Compound; Symmetry; System; Theory; Remark; Result
RaAs2O6; P-31m; +1.6% uniaxial strain along [1-100]; DFT-r2SCAN; doubtful; hole effective mass (harmonic mean over directions) 2.276 m_e
Ca2MnSbO6; C2/m, #12; under +3.6% shear between [001] and [010]; DFT-PBEsol; "not the ground state; doubtful: the gap is so narrow that the bands may be inverted"; hole effective mass (harmonic mean over directions) 1.622 m_e
C22H24S2; P-1, #2; external pressure of 0.5 GPa; r2SCAN+D3(BJ); doubtful; hole effective mass (harmonic mean over directions) 2.735 m_e
Al4B3P7; Imm2, #44; -; SCAN; -; hole effective mass (harmonic mean over directions) 0.326 m_e
B7N4P3; I-4m2, #119; +2% uniaxial deformation along [100]; GFN1-xTB (tight binding); -; "hole effective mass (harmonic mean over directions) 0.526 m_e; E_strain 5.185 meV per atom; uniaxial stress (tension positive) 9.842 GPa"
B7P3As2Sb2; R3m, #160; -; GFN1-xTB (tight binding); -; hole effective mass (harmonic mean over directions) 0.261 m_e
Ba2Bi2O5; P21/c; +1.5% uniaxial strain along [010], other dimensions held; DFT-r2SCAN; -; "hole effective mass (harmonic mean over directions) 1.489 m_e; E_strain 1.316 meV per atom; uniaxial stress (tension positive) 1.810 GPa"
B2Al3P5; R3m, #160; -; DFT-r2SCAN; -; hole effective mass (harmonic mean over directions) 0.351 m_e
C4H12Br4FeAs; F-43m, #216; under +3% shear between [001] and [110]; rVV10; -; "hole effective mass (harmonic mean over directions) 1.065 m_e; largest local magnetic moment (spin contribution) 3.672 μB; E_strain 0.234 meV per atom; shear stress component 0.166 GPa"
Ca4Ti3O10; I4/mmm, #139; -; DFT-PBEsol; -; hole effective mass (harmonic mean over directions) 1.258 m_e
MgSnSeTe; P63mc, #186; -; GLLB-SC; -; hole effective mass (harmonic mean over directions) 0.506 m_e
ScAuV2O7; C2, #5; -; PBEsol+U; doubtful; hole effective mass (harmonic mean over directions) 2.098 m_e
InAl5P2As4; P3m1, #156; external pressure of 0.5 GPa; DFT (LDA); -; hole effective mass (harmonic mean over directions) 0.266 m_e
pyrite PtN2; -; +1% uniaxial deformation along [001]; DFT-r2SCAN; doubtful; hole effective mass (harmonic mean over directions) 0.255 m_e
CO2; P42/mnm, #136; -; PBEsol+D3; doubtful; hole effective mass (harmonic mean over directions) 3.266 m_e
C9H3BCl4F2N2; P-1, #2; -; r2SCAN+D3(BJ); doubtful; hole effective mass (harmonic mean over directions) 3.165 m_e
K2CdSiTe4; Fmm2, #42; -; r2SCAN+rVV10; -; hole effective mass (harmonic mean over directions) 0.625 m_e
C6H13ClN2; Cmc21, #36; external pressure of 2 GPa; r2SCAN+D4; doubtful; hole effective mass (harmonic mean over directions) 5.799 m_e
SrPbW2O8; I-4; on the lattice of BaSrW2O8; DFT-r2SCAN; -; hole effective mass (harmonic mean over directions) 3.010 m_e
LiIrSi2O6; R3; -; SOGGA; doubtful; hole effective mass (harmonic mean over directions) 3.701 m_e
PbBiAsSe5; P-1, #2; -; LMBJ; -; hole effective mass (harmonic mean over directions) 0.901 m_e
rhombohedral Ba2BiTaO6; -; external pressure of 6 GPa; DFT-PBEsol; doubtful; hole effective mass (harmonic mean over directions) 0.395 m_e
Ca3BiClBr2; P4/mmm, #123; -; optB88-vdW; -; hole effective mass (harmonic mean over directions) 0.301 m_e
Li2CdSnS4; I-42m; -; PBEsol+D3(BJ); -; "hole effective mass (harmonic mean over directions) 0.536 m_e; polycrystalline shear modulus in the Voigt-Reuss-Hill approximation 14.99 GPa; Hill Young's modulus E_H 40.50 GPa; c11 62.71 GPa; c12 46.60 GPa"
InAl5P2Sb4; Cm, #8; -; DFT-PBEsol; -; hole effective mass (harmonic mean over directions) 0.173 m_e
GaAlP2; P3m1; +1% biaxial strain in the (0001) plane; GLLB-SC; -; hole effective mass (harmonic mean over directions) 0.415 m_e
Ba2BiSb3O8; Cm, #8; -; MS-PBEl; doubtful; hole effective mass (harmonic mean over directions) 1.625 m_e
cubic double perovskite ScPb2TaO6; -; external pressure of 6 GPa; AM05; -; hole effective mass (harmonic mean over directions) 0.443 m_e
Pb4MgS5; I4; -; DFT-r2SCAN; -; hole effective mass (harmonic mean over directions) 0.338 m_e
Hf2Ni2AlAs; I-42d, #122; -; DFT-PBEsol; -; hole effective mass (harmonic mean over directions) 0.507 m_e
C4H12CuN2O4; P21/c; -; DFT-r2SCAN; doubtful; hole effective mass (harmonic mean over directions) 5.053 m_e
Pb2CdSnSe4; R3m, #160; -; MS-B86bl; -; hole effective mass (harmonic mean over directions) 0.269 m_e